Computed values

When the aqueous cleavage of the Si-N bond of Si(NH2)2F-NHSiH3 (a cluster model of silicon nitride) by F⁻ (3 further explicit waters, etchant at 1 mol/L, associative path) is calculated with DLPNO-CCSD(T)/CBS//B3LYP-D4 plus ωB97M-V/SMD solvation (remark: this method missed its lab check), the Gibbs energy of the reactant complex relative to the separated reactants (25 °C) is 26.8 kJ/mol, the Gibbs energy of the first transition state relative to the separated reactants (Si-O forms and H transfer, 25 °C) is 79.0 kJ/mol, the Gibbs energy of the first intermediate relative to the separated reactants (adduct, 25 °C) is 56.0 kJ/mol, the Gibbs energy of the second transition state relative to the separated reactants (2 H transfers, 25 °C) is 72.7 kJ/mol, the Gibbs energy of the second intermediate relative to the separated reactants (adduct, 25 °C) is 2.2 kJ/mol and the Gibbs energy of the third transition state relative to the separated reactants (Si-F forms, 25 °C) is 71.2 kJ/mol.

We ran ωB97M-V/C-PCM//B3LYP-D4 on the wet chemical oxidation of the Ge-S bond in GeS2 (cluster model GeH2(OH)-SGeH3) by aqueous H2O2 (3 further explicit waters, etchant at 1 mol/L, multistep oxidation) (remark: this method missed its lab check) and found that its Gibbs energy of the reactant complex relative to the separated reactants (25 °C) is 28.3 kJ/mol, its Gibbs energy of the first intermediate relative to the separated reactants (with the bond whole after the oxidant has split, 25 °C) is -57.9 kJ/mol, its Gibbs energy of the second transition state relative to the separated reactants (2 H transfers, 25 °C) is -56.7 kJ/mol, its Gibbs energy of the second intermediate relative to the separated reactants (with the bond whole after the oxidant has split, 25 °C) is -98.3 kJ/mol, its Gibbs energy of the third intermediate relative to the separated reactants (adduct after the oxidant has split, 25 °C) is -92.9 kJ/mol and its Gibbs energy of the fourth transition state relative to the separated reactants (Ge-S breaks and H transfer, 25 °C) is -76.6 kJ/mol.

When the aqueous cleavage of the Si-C bond of Si(CH2SiH3)2(OH)-CH2SiH3 (a cluster model of SiC or SiCO) by F⁻ (3 further explicit waters, etchant at 1 mol/L, associative path) is calculated with ωB97M-V/C-PCM//B3LYP-D4 (remark: this method missed its lab check), the Gibbs energy of the reactant complex relative to the separated reactants (25 °C) is 22.7 kJ/mol, the Gibbs energy of the intermediate relative to the separated reactants (adduct, 25 °C) is 59.9 kJ/mol, the Gibbs energy of the second transition state relative to the separated reactants (Si-C breaks and H transfer, 25 °C) is 138.3 kJ/mol and the Gibbs energy of the product complex relative to the separated reactants (25 °C) is -48.1 kJ/mol.

We ran PBE0-D3(BJ)/SMD//B3LYP-D4 on the Si–H bond-breaking step for Si(OSiH3)3-H + HCl in aqueous solution (Si native oxide cluster model) (3 further explicit waters, etchant at 1 mol/L, its parts already together, direct path with no adduct) (remark: this method missed its lab check) and found that its Gibbs energy of the reactant complex relative to the separated reactants (25 °C) is 33.8 kJ/mol, its Gibbs energy of the transition state relative to the separated reactants (Si-Cl forms, Si-H breaks and 2 H transfers, 25 °C) is 129.5 kJ/mol and its Gibbs energy of the product complex relative to the separated reactants (25 °C) is -7.6 kJ/mol.

When the aqueous cleavage of the Si-O bond of Si(OH)2F-OSiH3 (a cluster model of SiO2) by H2F3⁻ (3 further explicit waters, etchant at 1 mol/L, associative path) is calculated with ωB97M-V/C-PCM//B3LYP-D4 (remark: this method missed its lab check), the Gibbs energy of the reactant complex relative to the separated reactants (25 °C) is 24.9 kJ/mol, the Gibbs energy of the first transition state relative to the separated reactants (Si-F forms, 25 °C) is 41.3 kJ/mol, the Gibbs energy of the intermediate relative to the separated reactants (adduct, 25 °C) is 15.6 kJ/mol, the Gibbs energy of the second transition state relative to the separated reactants (Si-O breaks and 2 H transfers, 25 °C) is 34.5 kJ/mol and the Gibbs energy of the product complex relative to the separated reactants (25 °C) is 11.8 kJ/mol.

When the aqueous scission of the zirconium–oxygen bond in ZrF3-OZr(OH)3 (a molecular model for ZrO2) by HF in the presence of H3O⁺ (3 further explicit waters, etchant at 1 mol/L, its parts already together, a path on which the metal first binds the new group) is calculated with LC-ωPBE-D3(BJ)/SMD//B3LYP-D4 (remark: this method missed its lab check; includes the metal's uptake of water; the metal may hold too few waters; forms with a further bridge, which can be much lower, were left out), the Gibbs energy of the reactant complex relative to the separated reactants (25 °C) is -136.5 kJ/mol, the Gibbs energy of the first transition state relative to the separated reactants (Zr-F forms, 25 °C) is -92.0 kJ/mol, the Gibbs energy of the first intermediate relative to the separated reactants (with the bond whole and a new group other than water on the metal, 25 °C) is -169.9 kJ/mol, the Gibbs energy of the second transition state relative to the separated reactants (2 H transfers, 25 °C) is -124.9 kJ/mol, the Gibbs energy of the second intermediate relative to the separated reactants (with the bond whole and a new group other than water on the metal, 25 °C) is -132.2 kJ/mol and the Gibbs energy of the third transition state relative to the separated reactants (Zr-O breaks, 25 °C) is -111.9 kJ/mol.

When the breaking of the Si–C bond in Si(CH2SiH3)F2-CH2SiH3 (model cluster for SiC or SiCO) by aqueous HF (3 further explicit waters, etchant at 1 mol/L, associative path) is calculated with PBE0-D3(BJ)/SMD//B3LYP-D4 (remark: this method missed its lab check), the Gibbs energy of the reactant complex relative to the separated reactants (25 °C) is 31.7 kJ/mol, the Gibbs energy of the first transition state relative to the separated reactants (Si-F forms and H transfer, 25 °C) is 46.8 kJ/mol, the Gibbs energy of the intermediate relative to the separated reactants (adduct, 25 °C) is 45.7 kJ/mol, the Gibbs energy of the second transition state relative to the separated reactants (Si-C breaks and 2 H transfers, 25 °C) is 155.9 kJ/mol and the Gibbs energy of the product complex relative to the separated reactants (25 °C) is -35.6 kJ/mol.

When the wet-etch step in which aqueous HF2⁻ and NH4⁺ together break the Si-O bond of the SiO2 model Si(OSiH3)(OH)2-OSiH3 (3 further explicit waters, etchant at 1 mol/L, its parts already together, associative path) is calculated with ωB97M-V/SMD//B3LYP-D4 (remark: this method missed its lab check), the Gibbs energy of the reactant complex relative to the separated reactants (25 °C) is 16.4 kJ/mol, the Gibbs energy of the first transition state relative to the separated reactants (Si-F forms, 25 °C) is 54.7 kJ/mol, the Gibbs energy of the first intermediate relative to the separated reactants (adduct, 25 °C) is 32.2 kJ/mol, the Gibbs energy of the second intermediate relative to the separated reactants (adduct, 25 °C) is 37.0 kJ/mol and the Gibbs energy of the product complex relative to the separated reactants (25 °C) is 20.3 kJ/mol.

We ran ωB97M-V/SMD//B3LYP-D4 on the aqueous-phase scission of the Si-C linkage by F⁻ in the Si(CH3)3-CH3 cluster representing a low-κ organosilicate dielectric (3 further explicit waters, etchant at 1 mol/L, direct path with no adduct) (remark: this method missed its lab check) and found that its Gibbs energy of the reactant complex relative to the separated reactants (25 °C) is 29.1 kJ/mol, its Gibbs energy of the transition state relative to the separated reactants (Si-F forms, Si-C breaks and 2 H transfers, 25 °C) is 193.7 kJ/mol and its Gibbs energy of the product complex relative to the separated reactants (25 °C) is -5.5 kJ/mol.

We ran LC-ωPBE-D3(BJ)/SMD//B3LYP-D4 on the aqueous scission of the silicon–oxygen bond in Si(OSiH3)2F-OSiH3 (a molecular model for SiO2) by H3PO4 in the presence of H3O⁺ (3 further explicit waters, etchant at 1 mol/L, its parts already together, associative path) (remark: this method missed its lab check) and found that its Gibbs energy of the reactant complex relative to the separated reactants (25 °C) is 16.2 kJ/mol, its Gibbs energy of the first transition state relative to the separated reactants (Si-O forms, 25 °C) is 51.8 kJ/mol, its Gibbs energy of the first intermediate relative to the separated reactants (adduct, 25 °C) is 39.4 kJ/mol, its Gibbs energy of the second intermediate relative to the separated reactants (adduct, 25 °C) is 53.2 kJ/mol, its Gibbs energy of the third transition state relative to the separated reactants (Si-O breaks, 25 °C) is 57.1 kJ/mol and its Gibbs energy of the product complex relative to the separated reactants (25 °C) is 30.4 kJ/mol.

When the aqueous cleavage of the Si-H bond of Si(BH3⁻)(SiH3)(OH)-H (a cluster model of silicon with boron) by HF (3 further explicit waters, etchant at 1 mol/L, associative path) is calculated with LC-ωPBE-D3(BJ)/SMD//B3LYP-D4 (remark: this method missed its lab check), the Gibbs energy of the reactant complex relative to the separated reactants (25 °C) is 21.5 kJ/mol, the Gibbs energy of the first transition state relative to the separated reactants (Si-F forms and H transfer, 25 °C) is 95.4 kJ/mol, the Gibbs energy of the intermediate relative to the separated reactants (adduct, 25 °C) is 92.1 kJ/mol, the Gibbs energy of the second transition state relative to the separated reactants (Si-H breaks and 3 H transfers, 25 °C) is 110.9 kJ/mol and the Gibbs energy of the product complex relative to the separated reactants (25 °C) is -74.4 kJ/mol.

We ran ωB97M-V/C-PCM//B3LYP-D4 on the rupture of the Zr–N bond of Zr(OH)3-NH2 (a molecular model of the oxidised surface of zirconium nitride) by the OH⁻ anion in water (3 further explicit waters, etchant at 1 mol/L, hydrolysis) (remark: this method missed its lab check; includes the metal's uptake of water; the metal may hold too few waters) and found that its Gibbs energy of the reactant complex relative to the separated reactants (25 °C) is -161.3 kJ/mol, its Gibbs energy of the transition state relative to the separated reactants (Zr-N breaks, 25 °C) is -117.7 kJ/mol and its Gibbs energy of the product complex relative to the separated reactants (25 °C) is -148.6 kJ/mol.